Computed values

r2SCAN predicts that Ce2Zn5Pb (Cmcm) has a ρλ along the worst axis of 76.4 ×10⁻¹⁶ Ω m² and a degree of spin polarization of the current of -22 %.
r2SCAN gives In<sub>5</sub>Ga<sub>2</sub> (P-1) a ρλ along the worst axis of 13.9 ×10⁻¹⁶ Ω m².
r²SCAN+rVV10 gives SrBi<sub>2</sub>Cu<sub>2</sub>O<sub>4</sub>Te<sub>2</sub> (I4/mmm) a ρλ along the worst axis of 177 ×10⁻¹⁶ Ω m².
r2SCAN predicts that Cr2RuPt9 (P4/mmm) has a ρλ along the worst axis of 12.5 ×10⁻¹⁶ Ω m² and a degree of spin polarization of the current of 11 %.
r2SCAN gives LaCoRh<sub>2</sub>B (P4/mmm) a ρλ along the worst axis of 26.9 ×10⁻¹⁶ Ω m² and a degree of spin polarization of the current of -31 %.
r2SCAN gives La<sub>3</sub>Ni<sub>7</sub>Au<sub>2</sub> (R-3m) a ρλ along the worst axis of 30.7 ×10⁻¹⁶ Ω m².
r²SCAN+rVV10 gives La2SbTe (R-3m) a ρλ along the worst axis of 23.5 ×10⁻¹⁶ Ω m².
r2SCAN predicts that UZr<sub>4</sub>N<sub>5</sub> (I4/m) has a ρλ along the worst axis of 23.5 ×10⁻¹⁶ Ω m².